Si(100)-(2×1)-H with singly H-terminated dimer atoms, reaction Si-H* + InMe3 → Si-InMe2* + CH4 (ligand exchange on a hydrogen-ended surface), surface cell area 1.18 nm²
functional: r2SCAN+rVV10
remark: not checked against measurements
E_ads before reaction (negative = bound): -0.48 eV
net reaction energy including product desorption, from separated reactants to separated products: -1.22 eV
reaction energy excluding product desorption (separated reactants to adsorbed products): -1.42 eV
E_des (product): 0.20 eV